{"compound": "rhombohedral In₇P₄As₃", "space_group": "R3m", "method": "TASK", "computed band gap [eV]": 1.01}